Simulation summary

Formula  Space group  measured  Method  Computed band gap E$_g$ [eV]
VN  P6$_3$/mmc  VN (NaCl type, Fm-3m): band gap = 0 eV (a metal, no gap)  DFT-r2SCAN  0.00
Cu2Mg10Zn13Te24  Pm  -  DD-r²SCANH with spin-orbit coupling  2.45